DFT results

At the MS-PBEl level, orthorhombic ordered ZrTe₀.₅Se₀.₅ in #26 (remark: doubtful: it includes the strain energy of another functional's geometry) shows an enthalpy of formation of -1.07 eV per atom.